Computed values

SiGe [Pmma]; RPA@r2SCAN; energy relative to the P4322 order 0.283 meV/atom